Compound; Space group; System; Theory; Remark; Result
Mg2AsCl; P3m1; -; MACE-MPA-0+D3(BJ) (machine-learned potential); -; ΔHf -1.1 eV per atom
Ba₄Hf₂ZrTiO₁₂; I4mm, tetragonal; -1.5% strain along the [100] axis, no transverse cell relaxation; GGA-PBE; doubtful; hole effective mass (harmonic mean over directions) 1.236 m0